Formula, Case, Method, Remark, "N 1s binding energy (referenced to the Fermi level, calibrated to one measured line) [eV]"
Ru(0001) slab with H adatoms in threefold fcc sites at full monolayer coverage, "N atom (bonded to 2 C and Si) of intact adsorbed SiH3(NMe2), θ = 0.99 nm⁻²", RPBE ΔSCF on r2SCAN+rVV10 geometries, "its lab check passed, but had no case like this", 398.56